Computed values

compound & case & method & remark & E$_{form}$ (E$_{F}$ = electrode Fermi level, μ referenced to molecular F$_{2}$) [eV] \\
\hline
F_i in the amorphous HfO$_{2}$ plus amorphous SiO$_{2}$ stack between TiN(001) electrodes, with an excess O areal density of 1.7 nm⁻² & 2.6 Å inside the electrode from interface 1 (with the amorphous HfO2), 8.6×10¹³ per cm² & PBEsol & one site in one model; not checked against measurements & 1.88 \\